Computed values

r²SCAN predicts that SrP3 in C2/m has a mean on site force constant (Sr) of 67 N/m and a mean on site force constant (P) of 169 N/m.
r²SCAN predicts that ScSbO4 in P2_1/c has a mean on site force constant (Sc) of 233 N/m, a mean on site force constant (Sb) of 573 N/m and a mean on site force constant (O) of 234 N/m.
r²SCAN gives Li7NbO6 in R3 a mean on site force constant (Li) of 88 N/m, a mean on site force constant (Nb) of 493 N/m and a mean on site force constant (O) of 188 N/m.
r²SCAN predicts that Sr2GeO4 in Ama2 has a mean on site force constant (Sr) of 117 N/m, a mean on site force constant (Ge) of 589 N/m and a mean on site force constant (O) of 204 N/m.
r²SCAN predicts that Sr2SnIrO6 in P21/c has a mean on site force constant (Sr) of 117 N/m, a mean on site force constant (Sn) of 388 N/m, a mean on site force constant (Ir) of 555 N/m and a mean on site force constant (O) of 177 N/m.
r2SCAN+rVV10 gives Ag2MnSnSe4 in Pmn2_1 a mean on site force constant (Ag) of 51 N/m, a mean on site force constant (Mn) of 96 N/m, a mean on site force constant (Sn) of 183 N/m and a mean on site force constant (Se) of 116 N/m.
r2SCAN+rVV10 predicts that orthorhombic Sb2Se3 in Pnma has a mean on site force constant (Sb) of 95 N/m and a mean on site force constant (Se) of 87 N/m.
r2SCAN+rVV10 gives K2AuSb in Cmcm a mean on site force constant (K) of 26 N/m, a mean on site force constant (Au) of 73 N/m and a mean on site force constant (Sb) of 100 N/m.
r²SCAN predicts that Ba2GeN2 in Cmce has a mean on site force constant (Ba) of 76 N/m, a mean on site force constant (Ge) of 214 N/m and a mean on site force constant (N) of 125 N/m.
r2SCAN+rVV10 predicts that Sb2S3 in C2/m has a mean on site force constant (Sb) of 126 N/m and a mean on site force constant (S) of 99 N/m.
r²SCAN gives Heusler ScNi2Al a mean on site force constant (Sc) of 172 N/m, a mean on site force constant (Ni) of 82 N/m and a mean on site force constant (Al) of 122 N/m.
r2SCAN+rVV10 predicts that Sr2CaS3 in P-3m1 has a mean on site force constant (Sr) of 93 N/m, a mean on site force constant (Ca) of 80 N/m and a mean on site force constant (S) of 86 N/m.
r²SCAN predicts that D024 TiNi3 has a mean on site force constant (Ti) of 157 N/m and a mean on site force constant (Ni) of 159 N/m.
r²SCAN gives SrCo2Ge2 in I4/mmm a mean on site force constant (Sr) of 85 N/m, a mean on site force constant (Co) of 143 N/m and a mean on site force constant (Ge) of 148 N/m.
r2SCAN+rVV10 gives MgMn2Te4 in Fd-3m a mean on site force constant (Mg) of 79 N/m, a mean on site force constant (Mn) of 87 N/m and a mean on site force constant (Te) of 80 N/m.
r²SCAN predicts that BaZrO3 in R-3c has a mean on site force constant (Ba) of 91 N/m, a mean on site force constant (Zr) of 342 N/m and a mean on site force constant (O) of 154 N/m.
r²SCAN predicts that RbO2H2F in P-42_1m has a mean on site force constant (Rb) of 38 N/m, a mean on site force constant (O) of 412 N/m, a mean on site force constant (H) of 231 N/m and a mean on site force constant (F) of 62 N/m.
r²SCAN gives body-centered cubic W a mean on site force constant (W) of 302 N/m.
r2SCAN+rVV10 predicts that anti-CdCl2-type Y2C has a mean on site force constant (Y) of 135 N/m and a mean on site force constant (C) of 113 N/m.
r2SCAN+rVV10 predicts that BaB2S4 in R-3c has a mean on site force constant (Ba) of 60 N/m, a mean on site force constant (B) of 322 N/m and a mean on site force constant (S) of 203 N/m.
r²SCAN gives ZnSi64 in P-43m a mean on site force constant (Zn) of 94 N/m and a mean on site force constant (Si) of 213 N/m.
r²SCAN gives Nb3Co2Si in Fd-3m a mean on site force constant (Nb) of 152 N/m, a mean on site force constant (Co) of 177 N/m and a mean on site force constant (Si) of 198 N/m.